Calculated properties

formula & space group & system & theory & remark & magnetic moment [μB/atom] \\
\hline
Ba2 La1 O6 Ru1 & R-3 & - & mTASK & not the ground state & 0.30 \\
PdFeOTe & P4/nmm, tetragonal & P = 3 GPa & HSE06 & - & 1.06 \\
MnNi3Ga2 & P-3m1 & - & PBEsol & - & 0.64 \\
V2Se5 & P21/m & - & HSE06+D3(BJ) & - & 0.20 \\